Crystal; Case; Functional; Remark; Result
transition state for diffusion of F into the Al-terminated θ-CuAl2(001) surface; most weakly bound F adatom at a coverage of 5.5 atoms/nm² (4 per cell), the rest remaining adsorbed, between its most stable surface site and its most stable subsurface site within 2.15 Å of the surface; rev-vdW-DF2; the saddle leads to a state with another adatom moved; "z(F) − z(top atoms of clean surface) -0.86 Å; distance between F and the closest Al atom 2.00 Å; minimum separation between this F and the remaining F adatoms 2.86 Å; Bader charge on F -1.08 e"
subsurface F_i at the Ru/Si-terminated CsCl-type RuSi(110) surface; weakest-bound F at 9.6 atoms/nm² (7/cell), most stable subsurface site at depth ≤ 2.15 Å, others still adsorbed; rev-vdW-DF2; "a host atom moved far off its site; metastable, as a structure with a displaced host atom lies over 1 eV lower"; "z(F) − z(top atoms of clean surface) -2.24 Å; distance between F and the closest Si atom 1.65 Å; minimum separation between this F and the remaining F adatoms 3.97 Å; Bader charge on F -0.92 e"